First-principles data

* PbCdSe2 (R3m), at 1 GPa: PBEsol volume change -2.499 %
* tetragonal silver indium molybdate (AgInMo2O8) (I-4, tetragonal), P = 15 GPa: PBE volume change -11.74 %
* tetragonal BaMnSb2 (I4/mmm, tetragonal), P = 1 GPa: PBEsol volume change -2.186 %
* rhombohedral Os2CdZn4Ga (R-3m, rhombohedral), P = 8 GPa: PBE volume change -4.969 %
* tetragonal Cs2PbHgBr6 (P4/mmm, tetragonal), P = 3 GPa: PBE volume change -10.90 %
* tetragonal NaBi (P4/mmm, tetragonal), P = 0.5 GPa: PBEsol volume change -1.519 %
* rhombohedral HfSnO4 (R-3m, rhombohedral), P = 5 GPa: PBEsol volume change -2.009 %
* rhombohedral BaLaSn2O6 (R32, rhombohedral), P = 3 GPa: PBE volume change -2.261 %
* tetragonal K2NaBiF6 (P4/mmm, tetragonal), P = 3 GPa: PBEsol volume change -7.137 %
* tetragonal lead scandium tantalate (Pb2ScTaO6) (P4/mmm, tetragonal), P = 2 GPa: r²SCAN volume change -1.115 %
* rhombohedral Zr2Fe2AsI (R3m, rhombohedral), P = 2.5 GPa: PBE volume change -1.764 %
* trigonal SrZn2Sb2 (P-3m1, trigonal), P = 8 GPa: PBEsol volume change -11.83 %
* tetragonal CrReS6 (P4/m, tetragonal), P = 5 GPa: PBEsol volume change -3.699 %
* trigonal GaB5N4As2 (P3m1, trigonal), P = 8 GPa: rev-vdW-DF2 volume change -11.23 %
* tetragonal Ba3ZrTi2O9 (P4mm, tetragonal), P = 20 GPa: PBEsol volume change -9.146 %
* α-lithium aluminate, P = 12 GPa: PBE volume change -7.211 %
* SiC (P63/mmc), at 4 GPa: rev-vdW-DF2 volume change -9.002 %
* trigonal Li2ThN2 (P-3, trigonal), P = 9 GPa: r²SCAN volume change -6.534 %
* Sr2TiN2Br2 (I4/mmm), at 20 GPa: PBEsol volume change -19.26 %
* hexagonal AlB2As3 (P-6m2, hexagonal), P = 8 GPa: PBE+D3(BJ) volume change -11.38 %
* tetragonal KNaFeF4 (I4mm, tetragonal), P = 12 GPa: PBEsol volume change -15.66 %
* WMoO6 (P4/mmm), at 12 GPa: PBEsol volume change -4.497 %
* tetragonal Fe4RhCo3 (P4/mmm, tetragonal), P = 6 GPa: PBEsol volume change -2.553 %
* MgGeO3 (P4mm), at 1 GPa: PBE+D3(BJ) volume change -0.929 %
* Ir2Si (P63/mmc), at 5 GPa: r²SCAN volume change -1.580 %
* LaNbO4 (I41/a), at 3 GPa: PBE volume change -2.619 %
* PbAl2HfO6 (I-42m), at 20 GPa: PBEsol volume change -8.046 %
* trigonal HfZr2O6 (P-3m1, trigonal), P = 8 GPa: PBE volume change -3.074 %
* PbSiCSn (P3m1), at 8 GPa: rev-vdW-DF2 volume change -8.760 %
* MgSnN2 (P3m1), at 8 GPa: PBEsol volume change -5.593 %
* hexagonal close-packed zinc, P = 4 GPa: PBEsol volume change -3.945 %
* tetragonal SrAl2ZrO6 (I-42m, tetragonal), P = 5 GPa: PBEsol volume change -2.403 %